Calculated properties

| compound | space group | system | theory | remark | result |
|---|---|---|---|---|---|
| SiGe₅N₈ | Pm | - | hybrid DFT (HSE06) | - | computed max. energy gap near EF 4.129 eV; computed energy gap between occupied and unoccupied states 4.129 eV |
| Sc₄FeBi | C2/c | (010) surface plane, 12.4 Å film | TASK | - | vacuum work function 2.45 eV |
| Ti₅Re₃ | Pmm2 | - | SG4 | - | density of electronic states g(E) within roughly 0.4 eV on either side of the Fermi level 1.189 states/eV per atom |
| NiBi₂F₈ | - | neutral bismuth vacancy in a sheet, 33-atom cell | LDA+U | doubtful | E_vac − E_CBM 8.41 eV |